First-principles data

[rev-vdW-DF2] elementary step Ir(1,3-cyclohexadiene)* + O* → Ir* + cyclo[CH(O)CHCH₂CH₂CHCH]* over Ir(100), chd: 1,3-cyclohexadiene (remark: the saddle is only one stage's, and another may be higher; DFT didn't follow the whole path): Ir-C distance in the transition state (breaking bond) = 3.27 Å, C-O distance in the transition state (forming bond) = 1.45 Å, magnitude of the transition state's imaginary frequency (rigid slab) = 58 cm-1, net Bader charge on the adsorbate in the transition state = -0.54 e, zero-point correction to the forward barrier = 0.00 eV